Calculated properties

r2SCAN+rVV10 predicts that one He atom in Hf2Si2O5N2 with an amorphous structure (solute at rest in its lowest-energy site in one amorphous cell, centred 2.97 Å from the nearest atom of the solute-free host, minimum solute–host separation r(He–O) = 2.98 Å) (remark: a learned potential made the glass) has a Bader charge of He of -0.02 e, a largest displacement of an atom of the glass of 0.01 Å and a strain energy of the glass of 0.00 eV. r2SCAN with HSE06 band edges gives tantalum-site beryllium in tantalum(V) nitride in Cmcm, orthorhombic (8f Wyckoff site, 6 N neighbours, mean distance 2.09 Å) (remark: a charge may not be stable; a further charge may be stable) a highest stable charge of 1 e and a lowest stable charge of -3 e. LDA on r2SCAN+rVV10 geometries gives a free-standing (101) film of 4 cation layers cut from polar orthorhombic (Pca21) Hf0.5Zr0.5O2 (polar axis c, Hf and Zr in alternate planes, 1×2 cell, with 1 × (O²⁻ added on the positive face and O²⁻ taken off on the negative face) per 74 Å² cell) (remark: not checked against measurements; the bare film is only metastable; it may have no barrier to the lower form; only metastable) an energy change from the bare film (per pair of charges put on the faces, negative if favorable) of 0.026 eV. HSE06 ΔSCF on r2SCAN geometries gives an O atom (of a hydroxyl; neighbours Ga at 1.94 Å (which has 5 O), In at 2.29 Å (6 O), In at 2.62 Å (6 O); H at 0.972 Å; 0.97 Å from the defect) at interstitial H (charge +1; as a hydroxyl; nearest metals Ga at 2.5 Å, In at 2.7 Å, Ga at 2.9 Å, In at 3.1 Å and Zn at 3.1 Å) in amorphous InGaZnO4 (cooled at 3 K/ps) (remark: a learned potential made the glass; without the cell's charged background, about 0.2 eV higher per unit of positive charge) a core-level O 1s binding-energy shift (relative to its element's mean in the defect-free film) of 1.40 eV. HSE06 predicts that a missing yttrium atom in cubic yttrium oxide (Y site with O coordination number 6 and average bond distance 2.28 Å, supercell moment 2 μB for charge +1, 1 μB for charge 0) (remark: the host also self-traps holes; such energies were too low in their lab check) has a vertical photoionization energy (hole release from charge +1) of 2.22 eV. PBEsol ΔSCF on r2SCAN+rVV10 geometries gives an N atom (in C11H24N3Zr; bonded to 2 C and Zr; accepting an H bond from O; one of 2 alike) of reacted ZrCp(NMe2)3 (turned into C11H24N3Zr (with H from the slab, on O)) on OH-terminated amorphous Al2O3 (7.2 OH nm⁻²) (0.45 nm⁻² coverage) (remark: not checked against measurements; one small patch, and a learned potential made the glass; the surface is metastable, as it has a lower form; other products may be lower) a core-level N 1s binding-energy shift (relative to N bonded to 2 C and Zr in gaseous ZrCp(NMe2)3, a mean over 3 such atoms) of 0.11 eV. r2SCAN gives scandium-site zirconium in scandium trialuminide in Pm-3m, cubic (remark: not checked against measurements) a solution energy (against bulk Zr and bulk Sc) of -0.15 eV. r2SCAN predicts that aluminum-site cobalt in rhombohedral lanthanum aluminate in R-3c, rhombohedral (spin magnetic moments of 0 and 1 μB in charge states 0 and -1, respectively, metastable in charge state -1) (remark: a lower electronic state was found; such values missed their lab check) has a relaxation energy (charge 0, from the geometry of charge -1) of 1.17 eV, a Huang Rhys factor (charge 0, from the geometry of charge -1) of 22, an effective phonon energy (charge 0, along the 0/-1 configuration coordinate) of 48 meV, a relaxation energy (charge -1, from the geometry of charge 0) of 1.21 eV, a Huang Rhys factor (charge -1, from the geometry of charge 0) of 23 and an effective phonon energy (charge -1, along the 0/-1 configuration coordinate) of 47 meV. r2SCAN+rVV10 gives c-CeO2(100) (fluorite, Fm-3m, free-standing slab, 6 cation layers) (3 HF adsorbed on each surface per 29 Å² cell) (remark: not checked against measurements; some molecules are loosely bound and turn easily; sensitive to the arrangement of H; the k-mesh can miss a band edge) an electron affinity (from the bulk band edge, mean of both faces) of 5.50 eV. HSE06 predicts that an O vacancy in the interfacial region of orthorhombic Hf0.5Zr0.5O2(100) on amorphous Al2O3 (4.6 Å into the orthorhombic Hf0.5Zr0.5O2 layer from interface 2, coordinated by 1 Hf plus 2 Zr) (remark: one site in one model; this method missed its lab check) has an isotropic Zr-91 hyperfine coupling of the atom with the most spin (charge state -1) of 36.5 MHz. LAK on r2SCAN geometries predicts that an O atom (bonded to 1 In, 1 Ga and 1 Zn at 1.82 to 2.10 Å) in amorphous In-Ga-Zn-O (In:Ga:Zn = 5:1:6) (pristine, quenched model 6) (remark: such values missed their lab check; a learned potential made the glass) has a quadrupole coupling C_Q of ¹⁷O of 5.04 MHz. r2SCAN predicts that AuSn in P63/mmc, hexagonal (NiAs structure, sheared on the (10-10) plane in the [-12-10] direction, all other stresses zero) has a strain energy (at 1.4% shear strain) of 0.2 meV/atom, a strain energy (at 3.5% shear strain) of 1.5 meV/atom, a strain energy (at 7% shear strain) of 5.3 meV/atom, a strain energy (at 10.5% shear strain) of 11.5 meV/atom, a strain energy (at 14% shear strain) of 20.4 meV/atom and a strain energy (at 17.5% shear strain) of 31.9 meV/atom. r2SCAN predicts that a freestanding (010) thin film (t = 1.24 nm) of titanium disilicide in Fddd, orthorhombic (18-atomic-layer slab, a shortest and c longest, Si termination on both sides, each cut 0.72 Å above the next Ti plane, ordered F overlayer adsorbed on the top side at a coverage of 4.9 atoms nm⁻²) (remark: not checked against measurements) has an adsorption energy per F atom (against ½ F2, negative if bound, without zero-point energy) of -4.44 eV. r2SCAN ΔSCF gives an O atom (neighbours Ga at 1.85 Å (which has 4 O), Ga at 1.87 Å (3 O), Ga at 1.92 Å (4 O); 2.62 Å from the defect) at an O vacancy holding two H (charge 0; as two H on metals; the missing O was bonded to 3 Ga; nearest metals Ga at 1.9 Å, Ga at 2.0 Å, Ga at 2.1 Å, Ga at 3.7 Å and Ga at 3.9 Å) in amorphous In-Ga mixed oxide with a molar In-to-Ga ratio of 1:5 (remark: not checked against measurements; a learned potential made the glass) a core-level O 1s binding-energy shift (relative to its element's mean in the defect-free film) of 0.56 eV. HSE06 on r2SCAN+rVV10 geometries predicts that wurtzite-type GaN with magnesium substituted on 12.5% and tungsten on 4.17% of the cation sites (stress-free, one Ga40Mg6W2N48 SQS, homogeneous ferroelectric reversal along the path through the layered-hexagonal nonpolar reference) has a calculated band gap (at the transition state) of 2.24 eV. optB88-vdW//rev-vdW-DF2 gives the reaction Ir(CH2CHCH2)(CO)3* → Ir(CH2CHCH)(CO)3* + H* on Ir(111) (remark: the same calculation in rev-vdW-DF2 missed its lab check; a bond is so stretched that an adsorbate may be little more than its pieces; a ligand is bound by another atom than usual; the barrier may be far too high, as the path may not begin at the reactant's lowest pose; it probably has a faster way to split) an activation barrier from the adsorbed reactant of 0.77 eV.